[rev-vdW-DF2//r²SCAN+rVV10] hydroxylated wurtzite ZnO(0001), with 5.6 bridging OH per nm², reaction O-H* + In(acac)3 → O-In(acac)2* + Hacac (first ligand exchange), 1.08 nm² cell (remark: r2SCAN+rVV10 missed its lab check on barriers; a higher saddle may lie on the way; crowded by its periodic images; the polar slab has an unscreened field): energy barrier measured from the adsorbed state = 0.85 eV, ETS relative to separated reactants = -1.33 eV, reverse activation barrier measured from the adsorbed final state = 0.14 eV
[PBE0-D3(BJ) on r²SCAN+rVV10 geometries] vitreous GeS2, reaction Ge-S + NH3 → Ge-NH2 + H-S of one molecule with one Ge-S bond, at one 2.42 Å bond picked for a low product, with the attacked Ge bonded to 2 S, and the leaving S to 2 Ge at an angle of 89° to the bond (remark: barely checked against measurements; a learned potential made the glass; probably about 0.2 eV too low, to judge by coupled cluster on molecules; the highest of 2 saddles): Ea (from the molecule's lowest state next to the bond) = 0.86 eV
[r²SCAN+rVV10] α-cristobalite SiO2(101) at a hydroxyl coverage of 4.9 nm⁻² (one OH per silanol Si), reaction O-BH2* + NH3 → O-BH(NH2)* + H2 (co-reactant's ligand exchange; following O-H* + BH3 → O-BH2* + H2; the grafted B is bonded to one O of the surface), 1.63 nm² cell (remark: this method missed its lab check on barriers): reaction barrier with respect to the adsorbed initial state = 1.05 eV, TS energy relative to isolated reactants = -0.29 eV, E(TS) − E(adsorbed products) = 1.10 eV
[r²SCAN+rVV10] Ge(110), with one H on each top Ge atom, etch step (*Ge)(*GeH)GeF2 + H2O(g) → (*GeH)GeF2(OH) + *GeH (H2O breaking the Ge-Ge back bond; once the site has reacted with 1 HF), 1.36 nm² cell (remark: this method missed its lab check on barriers; a higher saddle may lie on the way; the saddle covers only part of the step): activation energy Ea with respect to the adsorbed reactant state = 1.02 eV, TS energy relative to isolated reactants = 0.73 eV, reverse barrier = 1.00 eV, overall energy barrier (largest rise from any state to a later one) = 1.02 eV
[rev-vdW-DF2//r²SCAN+rVV10] GaAs(100)-(2×2), ending in As dimers with one H each, etch step *AsH + HI(g) → I (on 2 Ga) + *AsH-H (HI splitting its H-I bond), 1.28 nm² cell (remark: not checked against measurements): energy barrier from the adsorbed state = 0.52 eV, transition state energy with respect to the separated reactants = 0.19 eV, reverse barrier = 1.11 eV, overall barrier (largest rise from any state to a later one) = 0.52 eV
[ωB97M-V//r²SCAN+rVV10] otherwise H-covered GaN(0001), reaction N2H4(g) + Cl* → N2H3* + HCl(g) (exchange with a surface group; the molecule's H atom bonds to the surface group's Cl atom, and the rest of the molecule stays on the surface) at a surface Ga atom, H on three top atoms in four, a neighbouring Ga bears H, 1.05 nm² cell (remark: not checked against measurements; the barrier may be largely the molecule's release from another site; the products lie above the transition state; the saddle covers only part of the step): energy barrier measured from the adsorbed state = 0.30 eV, ETS relative to separated reactants = -1.85 eV, overall barrier height, largest energy difference between any state and a later, higher one, counting desorption = 2.33 eV
[HSE06-D3(BJ)//r²SCAN+rVV10] hydrogen-passivated Si(100)-2×1 surface with one hydrogen atom on each dimer atom, etch step H2O2(g) → H2O (near the surface, with no covalent bond to it) + O (on the site's neighbour Si and the site's own Si), with the surface's Si-Si (the named bond) parted (the first reaction of H2O2 near the Si-Si back bond of (*Si)2(*SiH)Si(OH)), 1.18 nm² cell (remark: r2SCAN+rVV10 missed its lab check on barriers; a lower path may exist; another bond may react more easily): activation energy Ea with respect to the adsorbed reactant state = 1.21 eV, TS energy relative to isolated reactants = 0.75 eV, reverse barrier = 5.96 eV
[r²SCAN+rVV10] clean rutile TiO2(110) surface, ligand transfer O* + BF3 → O-BF2* + F*, which hands F to a top Ti atom (originally bonded to 5 O), 1.15 nm² cell (remark: not checked against measurements; no saddle was found; sensitive to the slab's thickness; the barrier from the intact adsorbed state is unknown): reaction barrier with respect to the path's starting point = 0.00 eV